| crystal | space group | system | functional | result |
|---|---|---|---|---|
| Zn2SeTe | P3m1 | - | PBE+D3 | CBM effective mass 0.10 m₀ |
| InGa2AlO6 | R3 | - | DFT (LDA) | crystallographic density Dx 6.362 g/cc; average nearest-neighbor distance 1.919 Å; lattice parameter along the a axis 5.029 Å; c-axis lattice parameter 13.49 Å; average bond length from In to its 6 closest atoms 2.149 Å; average bond length from Ga to its 6 closest atoms 2.001 Å |
| GeSi2N4 | Pm | neutral Ge vacancy (site 2 of 2), 28-atom cell | DFT-PBEsol | total spin magnetic moment of the cell 3.999 Bohr magnetons |
| SnSi5Ge6 | Cm | neutral Sn-on-Si antisite (site 4 of 5), 36-atom cell | PBE0@PBE | theoretical largest spacing between adjacent energy levels near the Fermi level 1.469 eV; theoretical HOMO-LUMO energy gap ΔEHL 1.469 eV |